Calculated properties

Within HSE, ZnPd4Sc2Y (R-3m) is found to have an average DOS within approximately ±0.2 eV of the Fermi level of 0.560 states/eV per atom.

Within HISS, a TaKO3(11-20) slab (R-3) (8.1 Å thick layer) (remark: doubtful: it includes the strain energy of another functional's geometry) is found to have a surface energy γ of 0.62 J/m^2.

Within r²SCAN, Al4InP2As3 (I-4m2) is found to have an a-axis length of 4.012 Å and a c lattice constant of 28.45 Å.

Rb2Au6SnSi (R3m) was studied in HSE (remark: doubtful: it includes the strain energy of another functional's geometry), where its mixing enthalpy with respect to R3m RbAu3Si and R3m RbAu3Sn equals -3.132 meV per atom.

Br substituting for I in FrICl2 (R-3m) (1 in 8) was studied in r²SCAN, where its calculated largest E_g near the Fermi energy equals 2.386 eV and its calculated highest occupied to lowest unoccupied eigenvalue gap equals 2.386 eV.

Au substituting for Rh in Zr5Rh2Pt (Fmmm) (1 in 8) was studied in GGA-PBEsol, where its substitution energy E_sub equals 0.52 eV.

Within r²SCAN+D3(BJ), a freestanding sheet of ordered HfS1.5Se0.5 (P2_1/m) (2L) is found to have a calculated band gap of 1.24 eV.

LuSbO4 (P4/nbm) was studied in HSE06+BSE, where its refractive index at λ = 589 nm from the Bethe–Salpeter equation equals 2.156.

Within r²SCAN+D3(BJ), a Pb dopant on a Bi site (5-fold site) in BiAt (C2/m) (1 out of 12) is found to have a substitution energy E_sub of -0.11 eV.

Within r²SCAN, a Cu dopant on a Cd site in MnCd2SbO6 (C2/m) (1 out of 8) (remark: not the ground state; doubtful) is found to have an a-axis length of 9.524 Å, a b lattice parameter of 5.418 Å, a c lattice constant of 5.279 Å, an average distance from the dopant site to its 5 nearest neighbors of 2.106 Å and a per-atom volume change ΔV/V_0 of -0.852 %.

A neutral Ni vacancy defect (site 3 of 3) in Ni3Si (I4/mmm) (32-atom host supercell) was studied in HISS, where its average DOS within approximately ±0.4 eV of the Fermi level equals 0.455 states/eV per atom.

Within rVV10, Ba4SiGeTe8 (Pm) is found to have a direction-averaged hole mass m_h (harmonic mean) of 0.314 m_0.